First-principles data

According to rev-vdW-DF2//r2SCAN+rVV10, the reaction HfCp2Me2 → C12H15Hf* + H* (by C-H scission; HfCp2Me2 = bis(cyclopentadienyl)dimethylhafnium) on pristine W(110) (A = 1.13 nm² per cell) (remark: not checked against measurements; other bonds change too) has a reaction energy (from the separated reactants to the adsorbed products, with the surface annealed) of -4.22 eV.
According to rev-vdW-DF2//r2SCAN+rVV10, the reaction O-H* + MoCl5 → O-MoCl4* + HCl at a full inhibitor layer of trimethoxy(propyl)silane (bound by Si(nPr)(OMe)3 + H* → SiC5H13O2* + CH4O; 1.8 per nm²) on TiN(111), with a full layer of O in the places of the next N, and H on one O in three (1.62 nm² cell) (remark: not checked against measurements) has a reaction energy (from the separated reactants to the adsorbed products) of -0.60 eV and a reaction energy (from the separated reactants to the separated products) of -0.23 eV.
According to rev-vdW-DF2, the bond scission of adsorbed CH₃NCCH that gives CH₂NCCH* and H* on ruthenium (10-11) (remark: not checked against measurements) has a reaction energy (each species adsorbed separately) of -0.01 eV.
At the rev-vdW-DF2 level, the reaction HMe-amd* → Me-amd* + H* on Rh(111) (HMe-amd: N,N'-dimethylacetamidine, Me-amd: N,N'-dimethylacetamidinate) (remark: not checked against measurements) shows a reaction energy (each species adsorbed separately) of -0.05 eV.
According to RPBE//rev-vdW-DF2, N₂(ads) → 2 N(ads) on Ir(211) (remark: not checked against measurements) has a reaction energy (each species adsorbed separately) of -0.05 eV.
According to optB88-vdW//rev-vdW-DF2, the reaction Ti(CH3)Cl3* + H* → TiCl3* + CH4* on Al-terminated γ-TiAl(110) (remark: this method puts whole depositions too far uphill) has a reaction energy (each species adsorbed separately) of 0.29 eV.
According to rev-vdW-DF2//r2SCAN+rVV10, the reaction AlH3(NMe3) → AlH3* + NMe3* (AlH3(NMe3) = trihydrido(trimethylamine)aluminium) on pristine Cu(111) (A = 0.88 nm² per cell) (remark: not checked against measurements) has a reaction energy (from the separated reactants to the adsorbed products, with the surface annealed) of -1.19 eV.
At the rev-vdW-DF2//r2SCAN+rVV10 level, the etch step *MoCl4 + *Cl → MoCl5(g) (the Mo is an adatom, and takes Cl from the terrace) on Mo(110) with a terrace Cl density of 5.4 per nm² (surface area of 1.12 nm² per cell) (remark: not checked against measurements; the open-shell product is less sure) shows a reaction energy (to the separated products) of 5.80 eV, a desorption energy of the gaseous product of 5.53 eV and a desorption energy of the gaseous product (from its lowest adsorbed form found) of 5.94 eV.
According to r2SCAN+rVV10//rev-vdW-DF2, AlHCl₂(a) → AlHCl(a) + Cl(a) on the Al-terminated (100) face of RuAl (remark: this method puts whole depositions too far uphill) has a reaction energy (each species adsorbed separately) of 0.71 eV.
At the optB88-vdW//r2SCAN+rVV10 level, the reaction O-H* + GeH4 → O-GeH3* + H2 on dried amorphous SiO₂ with 1.4 × 10¹⁴ free OH/cm² and strained, exposed surface Si (A = 1.45 nm² per cell) (remark: not checked against measurements; one patch of a glass that a learned potential made; the slab has a lower form) shows a reaction energy (from the separated reactants to the adsorbed products) of -0.48 eV, a reaction energy (from the separated reactants to the separated products) of -0.43 eV and a desorption energy of the gaseous product of 0.05 eV.
According to r2SCAN+rVV10, the reaction Mo(MeCp)(CO)2(NO) → Mo(MeCp)(CO)(NO)* + CO (Mo(MeCp)(CO)2(NO) = dicarbonyl(methylcyclopentadienyl)(nitrosyl)molybdenum) at a full inhibitor layer of (dimethylamino)trimethylsilane (bound by SiMe3(NMe2) + H* → SiC3H9* + C2H7N; 2.7 per nm²) on OH-terminated amorphous Al₂O₃ (7.2 OH nm⁻²) (A = 1.11 nm² per cell) (remark: not checked against measurements; one patch of a glass that a learned potential made; the slab has a lower form) has a reaction energy (from the separated reactants to the adsorbed products) of 1.58 eV and a reaction energy (from the separated reactants to the separated products) of 1.25 eV.